Simulation summary

crystal	symmetry	system	theory	remark	surface energy [J/m2]
Ag2CuSbTe4	I-42m	(111) surface	r2SCAN+rVV10	-	0.38
Cd3In2S6	R3	(10-10) surface	r2SCAN+rVV10	-	0.61
Al₇La₂	P3̄m1	(112̄1) slab	r2SCAN	-	1.01
Y3NiGe2	Pnma	(101) surface, no spin	PBEsol	-	1.12
Be₂AuRu	Fm3̄m	(210) slab	r2SCAN+rVV10	-	2.68
fluoborite (Mg₃BO₃F₃)	-	(213̄0) slab	r2SCAN	-	1.05
Sn₄PbTe₅	I4/mmm	(112) slab	r2SCAN+rVV10	-	0.34
SrVSe3	P21	(20-1) surface	r2SCAN	perhaps lowered by a distortion	0.29
silicon monosulfide (SiS)	Cmc2₁	(010) slab	r2SCAN+rVV10	-	0.13
NaLi2Ag2	P4/mmm	(102) surface	r2SCAN	perhaps lowered by a distortion	0.47
SmBi3S6	P21/m	(10-1) surface	r2SCAN+rVV10	-	0.46
ordered ZnSiAs₀.₅P₁.₅	C2	(210) slab	r2SCAN	-	0.96